## monoclinic Ga4Al2As5N [Pm, No. 6]
PW91 results
remark: doubtful: it includes the strain energy of another functional's geometry
energy of mixing ΔE_mix (reference states: Ga2AlN3 and Ga2AlAs3, both in space group Pm): 110.4 meV per atom